Calculations on an In atom (bonded to 5 O; to 6 O without the defect; 2.55 Å from the defect) at an O vacancy holding one H (charge +1; as H on metal; the missing O was bonded to 2 In and 1 Ga; nearest metals Ga at 1.9 Å, In at 1.9 Å, In at 2.5 Å, Ga at 2.9 Å and Zn at 3.0 Å) in amorphous In-Ga-Zn oxide (In:Ga:Zn = 2:3:1) with HSE06 on r2SCAN geometries (remark: such values missed their lab check, which had only other elements; a learned potential made the glass) yield a quadrupole coupling C_Q of ¹¹⁵In of 248 MHz. With DFT-r2SCAN, we obtain for an In atom (bonded to 5 O; to 4 O without the defect; 2.80 Å from the defect) at interstitial H (charge -1; as a hydroxyl; nearest metals In at 2.5 Å, In at 2.6 Å, In at 2.8 Å, In at 2.9 Å and In at 3.3 Å) in amorphous In2O3 (a-In2O3) (remark: such values missed their lab check, which had only other elements; a learned potential made the glass; it may ionize in a larger cell; metals trap two of the electrons, and in HSE06 such forms are almost never as stable as charge +1) a quadrupole coupling C_Q of ¹¹⁵In of -186 MHz and a field-gradient asymmetry η of 0.18. Calculations on an In atom (bonded to 6 O; 2.67 Å from the defect) at interstitial H (charge -1; as a hydroxyl; nearest metals In at 2.5 Å, In at 2.7 Å, In at 2.8 Å, In at 3.2 Å and In at 3.3 Å) in amorphous mixed oxide of indium, gallium and zinc in the atomic proportions 4:1:1 with HSE06 on r2SCAN geometries (remark: such values missed their lab check, which had only other elements; a learned potential made the glass; metals trap two of the electrons, and in HSE06 such forms are almost never as stable as charge +1; includes a lasting rearrangement of the glass) yield a quadrupole coupling C_Q of ¹¹⁵In of 105 MHz. With HSE06 on r2SCAN geometries, we obtain for an In atom (bonded to 6 O; 2.72 Å from the defect) at interstitial H (charge -1; as a hydroxyl; nearest metals Zn at 2.3 Å, Zn at 2.4 Å, Zn at 2.7 Å, In at 2.7 Å and In at 3.0 Å) in amorphous In-Zn oxide (In:Zn = 2:1) (remark: such values missed their lab check, which had only other elements; a learned potential made the glass; it may ionize in a larger cell; metals trap two of the electrons, and in HSE06 such forms are almost never as stable as charge +1) a quadrupole coupling C_Q of ¹¹⁵In of 145 MHz. Calculations on an In atom (bonded to 6 O; 3.88 Å from the defect) at an O vacancy holding one H (charge -1; as H on metal; the missing O was bonded to 3 Ga; nearest metals Ga at 1.7 Å, Ga at 1.7 Å, Ga at 1.7 Å, Ga at 3.5 Å and Ga at 3.7 Å) in amorphous mixed oxide of indium, gallium and zinc in the atomic proportions 1:4:1 with LAK on r2SCAN geometries (remark: such values missed their lab check, which had only other elements; a learned potential made the glass; metals trap two of the electrons, and in HSE06 such forms are almost never as stable as charge +1) yield a quadrupole coupling C_Q of ¹¹⁵In of 129 MHz. With DFT-r2SCAN, we obtain for an In atom (bonded to 5 O; to 6 O without the defect; 3.68 Å from the defect) at an O vacancy with one H 2.2 Å away (charge -1; as H on metal; the missing O was bonded to 3 Ga; the metals nearest to the vacant site are Ga at 1.6 Å, Ga at 1.6 Å, Ga at 2.5 Å, Ga at 3.2 Å and Ga at 3.3 Å) in amorphous mixed oxide of indium, gallium and zinc in the atomic proportions 1:3:2 (remark: such values missed their lab check, which had only other elements; a learned potential made the glass; metals trap two of the electrons, and in HSE06 such forms are almost never as stable as charge +1) a quadrupole coupling C_Q of ¹¹⁵In of -423 MHz and a field-gradient asymmetry η of 0.56. Calculations on an In atom (with a share of the trapped electrons; neighbours O at 2.25, 2.30, 2.31, 2.34 and 2.44 Å; nearest metal In at 3.09 Å; 3.0 Å from the defect) at interstitial H (charge -1; as a hydroxyl; nearest metals Ga at 2.5 Å, In at 2.7 Å, In at 2.9 Å, In at 2.9 Å and In at 3.0 Å) in amorphous mixed oxide of indium, gallium and zinc in the atomic proportions 3:2:1 with DFT-r2SCAN (remark: such values missed their lab check, which had only other elements; a learned potential made the glass; it may ionize in a larger cell; metals trap two of the electrons, and in HSE06 such forms are almost never as stable as charge +1; includes a lasting rearrangement of the glass) yield a quadrupole coupling C_Q of ¹¹⁵In of -199 MHz and a field-gradient asymmetry η of 0.80. Calculations on an In atom (with a share of the trapped electrons; neighbours O at 2.08, 2.15, 2.37 and 2.37 Å; nearest metal In at 2.86 Å; 4.79 Å from the defect) at interstitial H (charge -1; as a hydroxyl; nearest metals Ga at 2.5 Å, Ga at 2.5 Å, Ga at 2.5 Å, Ga at 2.6 Å and In at 2.8 Å) in amorphous In-Ga-O with In:Ga = 1:2 with HSE06 on r2SCAN geometries (remark: such values missed their lab check, which had only other elements; a learned potential made the glass; metals trap two of the electrons, and in HSE06 such forms are almost never as stable as charge +1; includes a lasting rearrangement of the glass) yield a quadrupole coupling C_Q of ¹¹⁵In of -364 MHz and a field-gradient asymmetry η of 0.39.